Calculated properties

formula	system	functional	remark	result
amorphous TiO2 with 4.1 OH/nm²	reaction O-H* + Ru(EtCp)2 → O-Ru(EtCp)* + EtCpH (Ru(EtCp)2 = bis(ethylcyclopentadienyl)ruthenium) at a full inhibitor layer of ethanol (bound by EtOH + OH* → C2H5O* + H2O; 4.1 per nm²), less one molecule per cell,, in-plane cell area 1.46 nm², pressure of the gas 10 Pa	transition-state theory on optB88-vdW//r2SCAN+rVV10	not checked against measurements; an unconfirmed saddle; one patch of a glass that a learned potential made; with estimated vibrations	Arrhenius activation energy Ea with the adsorbed state as initial state, T = 250 °C 2.08 eV; decadic logarithm of the rate coefficient in s⁻¹ for reaction out of the adsorbed state at 250 °C -7.3; base-10 logarithm of the reverse rate coefficient in s⁻¹ at 250 °C 5.0; log10 of the reactive sticking probability at 250 °C -18.6
pristine W(110)	reaction Mo(C6H6)2 → C12H11Mo* + H* (by C-H scission) at a full inhibitor layer of (dimethylamino)trimethylsilane (bound by SiMe3(NMe2) → SiC5H14N* + ½ H2; 2.0 per nm²), in-plane cell area 1.48 nm², pressure of the gas 10 Pa	transition-state theory on optB88-vdW//r2SCAN+rVV10	not checked against measurements; the inhibitors move aside, over an unknown barrier; with estimated vibrations	Arrhenius activation energy Ea with the adsorbed state as initial state, T = 250 °C 1.55 eV; decadic logarithm of the rate coefficient in s⁻¹ for reaction out of the adsorbed state at 250 °C -3.0
Cu2O(100) surface bearing 5.6 bridging OH groups per nm², representing the native oxide of copper	reaction O-H* + Hf(NMe2)4 → O-Hf(NMe2)3* + HNMe2 (Hf(NMe2)4 = tetrakis(dimethylamido)hafnium) at a full inhibitor layer of acetylacetone (enol) (bound by Hacac + OH* → C5H7O2* + H2O; 2.8 per nm²), in-plane cell area 1.43 nm², pressure of the gas 10 Pa	transition-state theory on rev-vdW-DF2//r2SCAN+rVV10	not checked against measurements; with estimated vibrations	Arrhenius activation energy Ea with the adsorbed state as initial state, T = 250 °C 2.51 eV; decadic logarithm of the rate coefficient in s⁻¹ for reaction out of the adsorbed state at 250 °C -14.3; base-10 logarithm of the reverse rate coefficient in s⁻¹ at 250 °C 5.9; log10 of the reactive sticking probability at 250 °C -29.6
bare TiN(100)	reaction RuCp2 → C10H9Ru* + H* (by C-H scission, with the H going to the surface's N; RuCp2 = bis(cyclopentadienyl)ruthenium) at a full inhibitor layer of acetylacetone (enol) (bound by Hacac → C5H7O2* + ½ H2; 3.4 per nm²), 1.78 nm² cell, gas at 10 Pa	transition-state theory on r2SCAN+rVV10	not checked against measurements; from a constrained structure, not a true saddle; with estimated vibrations	Arrhenius activation energy Ea with the adsorbed state as initial state, T = 250 °C 5.35 eV; log10 of the forward prefactor in s⁻¹ at 250 °C, with the adsorbed state as the initial state 12.8; decadic logarithm of the rate coefficient in s⁻¹ for reaction out of the adsorbed state at 250 °C -38.8; log10 of the reactive sticking probability at 250 °C -50.5
pristine Ru(0001)	reaction Ru(EtCp)2 → C14H17Ru* + H* (by C-H scission; Ru(EtCp)2 = bis(ethylcyclopentadienyl)ruthenium) at a full inhibitor layer of butanoic acid (bound by nPrCOOH → C4H7O2* + ½ H2; 6.3 per nm²), in-plane cell area 1.57 nm², pressure of the gas 10 Pa	transition-state theory on rev-vdW-DF2//r2SCAN+rVV10	not checked against measurements; a structure isn't fully relaxed; from a constrained structure, not a true saddle; the inhibitors move aside, over an unknown barrier; with estimated vibrations	Arrhenius activation energy Ea with the adsorbed state as initial state, T = 250 °C 4.27 eV; decadic logarithm of the rate coefficient in s⁻¹ for reaction out of the adsorbed state at 250 °C -28.3; log10 of the reactive sticking probability at 250 °C -42.8
amorphous HfO2 with 6.7 OH per nm²	reaction O-H* + RuCp2 → O-Ru(C5H5)* + CpH (RuCp2 = bis(cyclopentadienyl)ruthenium), 1.19 nm² cell, gas at 10 Pa	transition-state theory on HSE06-D3(BJ)//r2SCAN+rVV10	r2SCAN+rVV10 missed its lab check on sticking probabilities; one patch of a glass that a learned potential made	Arrhenius activation energy Ea with the adsorbed state as initial state, T = 250 °C 2.37 eV; decadic logarithm of the rate coefficient in s⁻¹ for reaction out of the adsorbed state at 250 °C -11.1; base-10 logarithm of the reverse rate coefficient in s⁻¹ at 250 °C 6.9; log10 of the reactive sticking probability at 250 °C -16.5
β-Si3N4(0001) slab carrying 6.0 OH and 6.0 NH surface groups per nm²	reaction O-H* + hexyne → O-(hexyne·H)* (hexyne = 3-hexyne), in-plane cell area 1.50 nm², pressure of the gas 10 Pa	transition-state theory on HSE06-D3(BJ)//r2SCAN+rVV10	r2SCAN+rVV10 missed its lab check on sticking probabilities; the slab has a lower form	Arrhenius activation energy Ea with the adsorbed state as initial state, T = 250 °C 1.87 eV; decadic logarithm of the rate coefficient in s⁻¹ for reaction out of the adsorbed state at 250 °C -5.4; base-10 logarithm of the reverse rate coefficient in s⁻¹ at 250 °C -12.3; log10 of the reactive sticking probability at 250 °C -16.9
bare Cu(111)	reaction Hf(NMe2)4 → C8H23HfN4* + H* (by C-H scission; Hf(NMe2)4 = tetrakis(dimethylamido)hafnium) at a full inhibitor layer of 1-hexyne (bound by BuCCH → C6H9* + ½ H2; 6.1 per nm²), less one molecule per cell,, 1.48 nm² cell, gas at 10 Pa	transition-state theory on rev-vdW-DF2//r2SCAN+rVV10	not checked against measurements; a surface atom is drawn up, over an unknown barrier; from a constrained structure, not a true saddle; with estimated vibrations	Arrhenius activation energy Ea with the adsorbed state as initial state, T = 250 °C 3.81 eV; decadic logarithm of the rate coefficient in s⁻¹ for reaction out of the adsorbed state at 250 °C -26.8; log10 of the reactive sticking probability at 250 °C -40.1
AlN(0001) fully covered by NH2 and NH3 in a 3:1 ratio, one per top Al site	reaction N-H* + HfCp(NMe2)3 → N-Hf(C5H5)(NMe2)2* + HNMe2 (HfCp(NMe2)3 = (cyclopentadienyl)tris(dimethylamido)hafnium), in-plane cell area 1.00 nm², pressure of the gas 10 Pa	transition-state theory on optB88-vdW//r2SCAN+rVV10	r2SCAN+rVV10 missed its lab check on sticking probabilities; an upper limit; the polar slab has an unscreened field; the product isn't quite the equation's	Arrhenius activation energy Ea with the adsorbed state as initial state, T = 250 °C 2.08 eV; decadic logarithm of the rate coefficient in s⁻¹ for reaction out of the adsorbed state at 250 °C -9.1; log10 of the reactive sticking probability at 250 °C -19.7
amorphous SiO2 with 4.1 OH/nm²	reaction O-H* + WF6 → O-WF5* + HF at a full inhibitor layer of (dimethylamino)trimethylsilane (bound by SiMe3(NMe2) + H* → SiC3H9* + C2H7N; 2.8 per nm²), less one molecule per cell,, in-plane cell area 1.45 nm², pressure of the gas 10 Pa	transition-state theory on optB88-vdW//r2SCAN+rVV10	not checked against measurements; one patch of a glass that a learned potential made; the slab has a lower form; with estimated vibrations	Arrhenius activation energy Ea with the adsorbed state as initial state, T = 400 °C 1.04 eV; decadic logarithm of the rate coefficient in s⁻¹ for reaction out of the adsorbed state at 400 °C 3.7; base-10 logarithm of the reverse rate coefficient in s⁻¹ at 400 °C 9.5; log10 of the reactive sticking probability at 400 °C -9.1
Si0.5Ge0.5(100), with OH on each dimer's Si and H on its Ge, on alternate sides of the row	reaction BuSH → SBu* + H* (by S-H scission, opening one of the surface's Si-Ge bonds; BuSH = butanethiol), in-plane cell area 1.22 nm², pressure of the gas 10 Pa	transition-state theory on optB88-vdW//r2SCAN+rVV10	r2SCAN+rVV10 missed its lab check on sticking probabilities; one random arrangement of the alloy	Arrhenius activation energy Ea with the adsorbed state as initial state, T = 250 °C 1.13 eV; decadic logarithm of the rate coefficient in s⁻¹ for reaction out of the adsorbed state at 250 °C 1.3; base-10 logarithm of the reverse rate coefficient in s⁻¹ at 250 °C 0.6; base-10 logarithm of the per-site forward rate in s⁻¹ at 250 °C, assuming no reverse reaction -5.3
clean p(2×2)-reconstructed Ge(100) surface with asymmetric dimers	reaction GeCl4 → GeCl3* + Cl*, in-plane cell area 1.28 nm², pressure of the gas 10 Pa	transition-state theory on r2SCAN+rVV10	this method missed its lab check on sticking probabilities; a lower path may exist	Arrhenius activation energy Ea with the adsorbed state as initial state, T = 250 °C 0.20 eV; log10 of the forward prefactor in s⁻¹ at 250 °C, with the adsorbed state as the initial state 12.2; decadic logarithm of the rate coefficient in s⁻¹ for reaction out of the adsorbed state at 250 °C 10.2; base-10 logarithm of the reverse rate coefficient in s⁻¹ at 250 °C -9.4; log10 of the reactive sticking probability at 250 °C -2.1
amorphous Al2O3 with 7.2 OH/nm²	reaction OH* + ethanedithiol → C2H5S2* + H2O (ethanedithiol = 1,2-ethanedithiol), in-plane cell area 1.11 nm², pressure of the gas 10 Pa	transition-state theory on HSE06-D3(BJ)//r2SCAN+rVV10	r2SCAN+rVV10 missed its lab check on sticking probabilities; one patch of a glass that a learned potential made; the slab has a lower form	Arrhenius activation energy Ea with the adsorbed state as initial state, T = 250 °C 0.52 eV; decadic logarithm of the rate coefficient in s⁻¹ for reaction out of the adsorbed state at 250 °C 6.4; base-10 logarithm of the reverse rate coefficient in s⁻¹ at 250 °C 10.6; log10 of the reactive sticking probability at 250 °C -1.9
pristine Co(0001)	reaction Ru(tmm)(CO)3 → C7H5O3Ru* + H* (by C-H scission; Ru(tmm)(CO)3 = tricarbonyl(trimethylenemethane)ruthenium) at a full inhibitor layer of 3-hexyne (bound by hexyne → C6H9* + ½ H2; 3.4 per nm²), in-plane cell area 1.47 nm², pressure of the gas 10 Pa	transition-state theory on optB88-vdW//r2SCAN+rVV10	not checked against measurements; from a constrained structure, not a true saddle; the top may be a constrained point on the way into the layer; with estimated vibrations	Arrhenius activation energy Ea with the adsorbed state as initial state, T = 250 °C 2.35 eV; decadic logarithm of the rate coefficient in s⁻¹ for reaction out of the adsorbed state at 250 °C -11.4; base-10 logarithm of the reverse rate coefficient in s⁻¹ at 250 °C 9.3; log10 of the reactive sticking probability at 250 °C -24.0
pristine Mo(110)	reaction C4H4N* + H2 → pyrrole + H* at a full inhibitor layer of pyrrole (bound by pyrrole → C4H4N* + ½ H2; 4.6 per nm²), in-plane cell area 1.54 nm², pressure of the gas 10 Pa	transition-state theory on r2SCAN+rVV10	this method missed its lab check on layers' densities and losses; a higher saddle may lie on the way	Arrhenius activation energy Ea with the adsorbed state as initial state, T = 250 °C 0.63 eV; log10 of the forward prefactor in s⁻¹ at 250 °C, with the adsorbed state as the initial state 10.9; decadic logarithm of the rate coefficient in s⁻¹ for reaction out of the adsorbed state at 250 °C 4.9; base-10 logarithm of the reverse rate coefficient in s⁻¹ at 250 °C 4.5; log10 of the reactive sticking probability at 250 °C -8.0
H/Si(110) (1 H on each first-layer Si)	reaction Si-H* + SiCl4 → Si-Cl* + SiHCl3, in-plane cell area 1.25 nm², pressure of the gas 10 Pa	transition-state theory on optB88-vdW//r2SCAN+rVV10	r2SCAN+rVV10 missed its lab check on sticking probabilities	Arrhenius activation energy Ea with the adsorbed state as initial state, T = 250 °C 1.86 eV; decadic logarithm of the rate coefficient in s⁻¹ for reaction out of the adsorbed state at 250 °C -6.0; base-10 logarithm of the reverse rate coefficient in s⁻¹ at 250 °C -7.5; log10 of the reactive sticking probability at 250 °C -18.7